## ZnCo3Sb4O14 [P63]
r²SCAN+U results
calculated band gap: 1.67 eV